Computed values

According to PBE0, the phosphorus-fluorine pair (P_{Si}–F_{O}) in sinoite (disilicon dinitride oxide) (remark: some electrons of F_O–P_Si(-4) may be the host's own; F_O–P_Si(-4) may not be converged; some electrons of P_Si(-3) may be the host's own) has a pair binding energy ((F_{O}–P_{Si})^{4-} from F_{O}^{1-} + P_{Si}^{3-}, positive if bound) of 1.11 eV.